Calculated properties

crystal & case & functional & remark & result \\
\hline
(100) surface of Si$_{0.5}$Ge$_{0.5}$ in the 2×1 reconstruction with one F at each end of every dimer & etch step (*Ge)(*Si)(*SiF)GeF + H(g) → (*Ge)(*SiF)GeHF + *Si• (H• breaking the Ge-Si back bond, from the Ge side), at a site with one Ge that starts bonded to F at 1.75, Si at 2.40, Si at 2.47 and Ge at 2.44 Å, whose 2.40 Å bond breaks, 1.22 nm² cell & HSE06-D3(BJ)//r2SCAN+rVV10 & its k-points omit Γ, so the gap may be too wide; one random arrangement of the alloy & computed gap of the thin slab with its surface states (before the step) 1.82 eV; highest occupied level of the slab (before the step, relative to vacuum) -7.38 eV; lowest unoccupied level of the slab (before the step, relative to vacuum) -5.55 eV; computed gap of the thin slab with its surface states (with the products adsorbed) 1.05 eV \\
α-cristobalite SiO$_2$(101) with a single-silanol density of 4.9 nm⁻² & reaction Zn-O-H* + AlMe3 → Zn-O-AlMe2* + CH4 (next cycle's ligand exchange; following O-H* + ZnMe2 → O-ZnMe* + CH4 and then O-ZnMe* + H2O → O-Zn(OH)* + CH4; the grafted Zn is bonded to one O and one OH of the surface), lateral cell size 1.63 nm² & HSE06-D3(BJ)//r2SCAN+rVV10 & - & computed gap of the thin slab with its surface states (before the step) 6.74 eV; highest occupied level of the slab (before the step, relative to vacuum) -8.38 eV; lowest unoccupied level of the slab (before the step, relative to vacuum) -1.64 eV; computed gap of the thin slab with its surface states (at the transition state) 5.56 eV; computed gap of the thin slab with its surface states (after the step, with any gaseous product gone) 5.42 eV; highest occupied level of the slab (after the step, with any gaseous product gone, relative to vacuum) -7.08 eV \\